[r2SCAN with HSE06 band edges] Ag8 Ge1 S6 (Pna2₁), S monovacancy, site 4a at 0.12 0.27 -0.01, in the growth that favours it most (remark: further charges may be stable): defect formation energy with EF halfway between the VBM and CBM = 0.53 eV
[HSE06] Ca3 S2 Se1 (P-3m1), Se monovacancy (remark: further charges may be stable): (2+/1+) CTL above the VBM = 1.57 eV, (2+/1+) CTL below the CBM = 1.54 eV, (1+/0) CTL above the VBM = 2.55 eV, (1+/0) CTL below the CBM = 0.56 eV
[HSE06] Ba3 In2 O6 (I4/mmm), In monovacancy: (1+/0) CTL above the VBM = 0.84 eV, (1+/0) CTL below the CBM = 1.26 eV
[r2SCAN] Hg1 Mg1 S2 (11-20) surface (P3m1), Hg1 Mg1 S2 termination above Hg1 Mg1 S2, from the bulk band edges: EA = 4.74 eV
[HSE06] Sr3LaP3 (P213), (110) surface, ending in P over Sr2P, from the bulk band edges: IP = 3.83 eV
[HSE06] O1 Zn1, S-Si pair (S_O–Si_Zn) (remark: the host may rearrange around S_O(+2)): binding energy of the complex (> 0 is attractive) for p-type limit, EF = Ev = -0.81 eV
[r2SCAN] B2 La1 Rh3 (10-11) surface (P6/mmm), a half layer of Rh termination above B: shift of the outer Rh atoms toward the vacuum, relative to the slab midplane = -0.41 angstrom
[r2SCAN] Ni2 Si2 Zr1 (001) surface (I4/mmm), Zr termination above Si and, on the other side, Si termination above 2 Ni: mean surface energy γ = 2.28 J/m², mean tensile surface stress averaged over in-plane directions = -0.6 N/m
[r2SCAN with HSE06 band edges] In6 S7 (P2₁/m), interstitial H, in the growth that favours it most (remark: further charges may be stable): defect formation energy with EF halfway between the VBM and CBM = 1.36 eV
[r2SCAN with HSE06 band edges] Ba2 La1 O6 Ta1 (C2/m), substitutional Y on the Ba site (remark: further charges may be stable): (1+/0) CTL above the VBM = 4.65 eV, (1+/0) CTL below the CBM = 0.45 eV
[r2SCAN with HSE06 band edges] Cu4CdZnSn2S8 (P-42m), Fe on Sn's site, site 1d at 0.5 0.5 0, in the growth that favours it most (remark: further charges may be stable): formation energy in the 0 charge state with the Fermi level at the valence band maximum = 1.14 eV, formation energy in the -1 charge state with the Fermi level at the valence band maximum = 1.26 eV, formation energy in the -2 charge state with the Fermi level at the valence band maximum = 3.04 eV
[r2SCAN with HSE06 band edges] pyrite-type PtN₂, Pt monovacancy (remark: further charges may be stable): full width at half maximum of the emission band at room temperature for electron capture at charge 0 = 0.34 eV
[r2SCAN] c-In₂O₃, Si-H pair (Si_In–Hᵢ): binding energy of the complex (> 0 is attractive) for Si_In¹⁺ + Hᵢ¹⁺ ⇌ (Si_In-Hᵢ)²⁺ = 0.22 eV
[r2SCAN+U] Al1 Fe1 O5 P1 (100) surface (P2₁/c), Fe termination above O: theoretical surface band gap = 3.07 eV
[r2SCAN+rVV10 with HSE06 band edges] S2 Sn1 (R-3m), substitutional Nb on the Sn site, site 6c at 0 0 0.44, in the growth that favours it most: formation energy in the +1 charge state with the Fermi level at the valence band maximum = -0.22 eV, formation energy in the 0 charge state with the Fermi level at the valence band maximum = 1.01 eV, formation energy in the -1 charge state with the Fermi level at the valence band maximum = 3.07 eV
[r2SCAN] Ba3 In2 O11 Zn5 (100) surface (F-43m), a half layer of Zn termination above Ba, from the bulk band edges: IP = 3.92 eV
[r2SCAN] CaMgOS (Pca21), (120) surface, ending in CaS over MgO: surface energy per unit area = 0.85 J/m²
[r2SCAN with HSE06 band edges] double perovskite Ba₂CaTeO₆, Te monovacancy, in the growth that favours it most (remark: further charges may be stable): formation energy in the -2 charge state with the Fermi level at the valence band maximum = 11.66 eV, formation energy in the -3 charge state with the Fermi level at the valence band maximum = 15.05 eV, formation energy in the -4 charge state with the Fermi level at the valence band maximum = 18.09 eV, formation energy in the -5 charge state with the Fermi level at the valence band maximum = 21.12 eV, formation energy in the -6 charge state with the Fermi level at the valence band maximum = 24.88 eV
[r2SCAN with HSE06 band edges] luzonite-type InGa₃P₄, P-on-In antisite defect: E_ZPL (hole capture, initial charge +1) = 1.13 eV, relaxation energy for hole capture in charge state +1 = 0.26 eV, mean energy of the phonons coupled to hole capture by a centre of charge +1 = 34 meV, lower bound on the Huang–Rhys factor S for hole capture in charge state +1 = 7.7, classical hole capture barrier from the configuration coordinate diagram (initial charge +1) = 0.73 eV, peak emission energy Eem for hole capture at charge +1 (if radiative) = 0.87 eV
[r2SCAN] Ba4In6O13 (Iba2), (010) surface, ending in InO over O, from the bulk band edges: IP = 5.35 eV
[r2SCAN] BiZnF6 (P-31c): magnetic moment per atom = 0.03 μ_B/atom
[r2SCAN] Be3 Te4 Zn1 (100) surface (P-43m), a half layer of Be termination above 2 Te, from the bulk band edges: IP = 5.21 eV
[r2SCAN with HSE06 band edges] 3C-SiC, interstitial Li: (1+/0) CTL below the CBM = 0.04 eV
[HSE06] As2Se3 (P-3m1), (10-11) surface, ending in As over 3 Se, from the bulk band edges: IP = 5.16 eV